Calculated properties

At the LAK on r²SCAN geometries level, an O atom (bonded to 5 Zn; 3.91 Å from the defect) at interstitial H (charge -1; as a hydroxyl; nearest metals Zn at 2.3 Å, Zn at 2.5 Å, Zn at 2.7 Å, In at 2.7 Å and In at 2.7 Å) in amorphous In-Zn oxide (In:Zn = 1:3) (remark: such values missed their lab check; a learned potential made the glass; it may ionize in a larger cell; metals trap two of the electrons, and in HSE06 such forms are almost never as stable as charge +1) shows a ¹⁷O quadrupolar coupling constant C_Q of 2.67 MHz.
According to PBEsol on HSE06 geometries, the Se_Si–Sn_Si pair in Si (charge +1, spin 1/2, about C3v symmetry, nucleus: Si with 4 Si at 2.35 to 2.36 Å, 5.81 Å from the atom with the most spin, mean of 3 alike) (remark: probably depends on the cell's size; the isotropic part lacks core polarization) has a ²⁹Si isotropic hyperfine coupling constant of -15.4 MHz and a ²⁹Si anisotropic hyperfine parameter b (with A∥ = a + 2b) of -0.36 MHz.
At the DFT (r2SCAN) level, an ordered alloy with In substituting for 1 of 16 W atoms in W (Im-3m) (W15In cell in Pm-3m, no net charge, uniaxial-stress tension in [100], other stress components zero) shows a d(W–W) (most elongated W–W bond, tensile strain ε = 20%) of 3.955 Å.
At the DFT (r2SCAN) level, an O atom (bonded to 1 Ga and 2 Zn; 3.25 Å from the defect) at an O vacancy with one H 2.8 Å away (charge -1; as H on metal; the missing O was bonded to 2 Ga and 1 Zn; the metals nearest to the vacant site are Ga at 1.5 Å, Ga at 1.5 Å, Zn at 2.6 Å, Ga at 3.5 Å and Zn at 3.5 Å) in amorphous Ga-Zn mixed oxide with a molar Ga-to-Zn ratio of 2:1 (remark: such values missed their lab check; a learned potential made the glass; metals trap two of the electrons) shows a ¹⁷O quadrupolar coupling constant C_Q of 5.52 MHz and an asymmetry ηQ of the quadrupole coupling tensor of 0.54.
At the HISS level, C_Si + F near the 4H-SiC/SiO2 interface (polar faces) (0.8 Å deep in 4H-SiC, interface 1, Si-face (0001) 4H-SiC/SiO2) (remark: one site in one model; one charge is only metastable; the same calculation in HSE06 missed its lab check) shows a 0/-1 CTL referenced to the 4H-SiC VBM of 4.66 eV.
At the RPBE level, an adsorbed nickel cluster of 3 atoms on clean RuO2(110) (lowest-lying isomer found, unreacted with the support) (remark: the same calculation in r2SCAN+rVV10 missed its lab check; rests on an intact structure that is metastable against reacting with the surface; the slab's magnetism may be an artefact) shows an Eb/n relative to isolated adatoms (positive = attractive) of 0.40 eV, a detachment energy of one atom to an isolated adatom of 0.81 eV, an E_form per atom (vs. bulk metal) of 1.10 eV and a mean adsorption energy per atom relative to free atoms (positive = exothermic) of 3.03 eV.
At the rev-vdW-DF2 level, the reaction Ir(EtCp)(chd)* → Ir(cyclo[CH2CHCHCHCHCH])(EtCp)* + H* on Ir(211) precovered with 7.7 CO per nm² (1.82 nm² cell, chd: 1,3-cyclohexadiene) shows a breaking C-H bond distance at the TS of 1.50 Å, a magnitude of the imaginary frequency at the transition state in the rigid-slab approximation of 830 cm^-1, a net Bader charge of the adsorbate at the transition state of 0.28 e and a ZPE correction to Ea,fwd of -0.10 eV.
At the harmonic transition-state theory on RPBE//rev-vdW-DF2 level, H2O(a) → OH(a) + H(a) on Rh(211) precovered with 1.7 hexafluoroacetylacetonato ligands/nm² (1.78 nm² cell, hfac: hexafluoroacetylacetonate) (remark: the layer has a lower arrangement that the search missed; counts from the reactant's rearranged layer; the search may have missed a lower arrangement of the layer; any barrier to entering the layer is left out) shows a log10(reaction probability per collision from the gas) at 300 °C, site blocking by the layer ignored of -7.3.